Computed values

At the revPBE level, Te in Pm-3m (+2.25% shear strain between [100] and [001]) shows a N(E) within ~0.2 eV of E_F of 0.540 states/eV per atom and a mean magnitude of the group velocity on the Fermi surface of 16.11 10⁵ m/s.
According to r2SCAN+rVV10, HfAg3 in Pm-3m, No. 221 (with the lattice vectors of HfRh3) has a N(E) within ~0.2 eV of E_F of 0.999 states/eV per atom and a mean magnitude of the group velocity on the Fermi surface of 3.284 10⁵ m/s.
At the PBEsol level, PdNiSi2 in Pmc21 shows a N(E) within ~0.2 eV of E_F of 0.277 states/eV per atom.
According to LDA, GaGeSbSe4 in I-4m2 (at 1.5 GPa) has a N(E) within ~0.2 eV of E_F of 0.305 states/eV per atom.